{"compound": "a single Cu adatom on one layer of pseudomorphic Pd on Mo(110)", "method": "RPBE", "remark": "the same calculation in r2SCAN+rVV10 missed its lab check on metal adatoms; the added element's arrangement is assumed", "adatom binding energy relative to the free atom (negative = bound) [eV]": -2.270}
{"compound": "cobalt monosilicide (CoSi)", "space_group": "No. 198", "system": "free-standing [100] NW (diameter 0.43 nm), 6 atoms per repeat, as Co3Si3", "method": "RPBE on rescaled r²SCAN geometries", "remark": "not checked against measurements; partly reconstructed from the ideal cut", "E − E_bulk per atom at 0 K [eV per atom]": 1.276, "energy relative to bulk, normalised to the nominal surface area (T = 0 K) [J/m²]": 2.01}
{"compound": "hydroxylated wurtzite ZnO(0001) with 5.6 bridging OH/nm²", "system": "reaction O-H* + InEt3 → O-InEt2* + C2H6 (first ligand exchange), 1.08 nm² cell", "method": "r²SCAN+rVV10", "remark": "the polar slab has an unscreened field", "In–O distance for the bond formed in the reaction, in the product [Å]": 2.14}
{"compound": "amorphous InGaZnO4 (cooled at 270 K/ps)", "system": "O atom (bonded to 3 In and 1 Ga; 3.11 Å from the defect) at interstitial H (charge -1; as a hydroxyl; nearest metals Ga at 2.4 Å, In at 2.5 Å, Zn at 2.5 Å, In at 2.8 Å and In at 2.8 Å)", "method": "r2SCAN meta-GGA", "remark": "not checked against measurements; a learned potential made the glass; metals trap two of the electrons, and in HSE06 such forms are almost never as stable as charge +1; includes a lasting rearrangement of the glass; without the cell's charged background, about 0.2 eV higher per unit of positive charge; with the core hole its sign may differ", "O 1s BE shift (initial state only) vs. mean O BE of the defect-free film [eV]": -0.03, "ΔEB(O 1s, initial state) with respect to the same site in the defect-free cell [eV]": -0.10}
{"compound": "InAs", "space_group": "F-43m", "system": "slip by 1/6[11-2] on (111), in the glide set, with 2×10²⁰ free electrons per cm³", "method": "HSE06 on r²SCAN geometries", "remark": "not checked against measurements; the cell has little or no gap", "unstable SFE with out-of-plane relaxation only [mJ/m²]": 1051, "GSFE at full slip (normal relaxation only) [mJ/m²]": 29.8}
{"compound": "gaseous BMe2F", "system": "name: fluorodimethylborane", "method": "r²SCAN-D4//ωB97X-D3(BJ)", "adiabatic ionization energy [eV]": 10.04}
{"compound": "gaseous Co2(CO)8⁺", "system": "doublet, rearranged, cation of: dicobalt octacarbonyl", "method": "ωB97X-D3(BJ)", "minimum Hirshfeld charge on a single Co atom [e]": -0.04, "most positive Co net atomic charge by Hirshfeld partitioning [e]": 0.03, "minimum Hirshfeld spin population on any Co atom": -0.12, "max. Hirshfeld spin on any one Co atom": 1.18}
{"compound": "gas-phase dissociative electron attachment e⁻ + ZrCl3(OMe) → ZrCl3 + OCH3⁻", "method": "CCSD(T)//ωB97X-D3(BJ)", "remark": "not checked against measurements", "thermochemical reaction threshold ΔE(0 K) [eV]": 3.58}
{"compound": "Mo (single atom) / free-standing pristine 1L 1T-SnS2", "method": "rev-vdW-DF2 on r²SCAN+rVV10 geometries", "remark": "the same calculation in r2SCAN+rVV10 missed its lab check; may not be converged", "binding energy at the most stable site, relative to the free atom (positive = bound) [eV]": 6.99, "ETS (through-sheet penetration, free atom = 0) [eV]": -3.76}
{"compound": "gas-phase ligand exchange Rh(CH2CHCHCH2)Cp + AlH3 → RhH(CH2CHCHCH2) + AlH2Cp", "method": "transition-state theory with Eckart tunneling on r²SCAN-D4//ωB97X-D3(BJ)", "remark": "not checked against measurements; in ωB97M-V at 300 °C it's limited by the products' separation, so only an upper bound; one step's saddle wasn't found in DFT", "log10 rate constant (cm3 molecule-1 s-1, 100 °C, high-P limit)": -28.6, "log10 rate constant (cm3 molecule-1 s-1, 200 °C, high-P limit)": -23.9, "log10 rate constant (cm3 molecule-1 s-1, 300 °C, high-P limit)": -20.9, "log10 rate constant (cm3 molecule-1 s-1, 400 °C, high-P limit)": -18.8}
{"compound": "polar orthorhombic (Pca21) Hf0.5Zr0.5O2 with Ca on 6.25% of the cation sites and W on 6.25% of the cation sites", "system": "stress-free, one quasi-random Hf14Zr14Ca2W2O64 cell", "method": "GGA-PBEsol", "mean strain-clamped static permittivity, electronic plus ionic": 25.8, "κ along the long axis a (static, fixed strain)": 22.4, "static relative permittivity εr along the b axis at constant strain": 28.5, "εcc(0) at fixed strain, c being the polar axis": 26.3}
{"compound": "tetragonal P4mm PbTiO3(001) ferroelectric capacitor with Pt(001) electrodes under short-circuit boundary conditions", "system": "25 cation planes thick, ending in TiO2, fcc Pt strained to fit the film, abrupt single-domain model", "method": "RPBE on r²SCAN+rVV10 geometries", "remark": "the same calculation in HSE06 missed its lab check", "electron barrier height for polarization directed away from the interface [eV]": 0.74, "electron barrier height for polarization directed toward the interface [eV]": 0.31, "hole barrier height for polarization directed away from the interface [eV]": 1.03, "hole barrier height for polarization directed toward the interface [eV]": 1.47}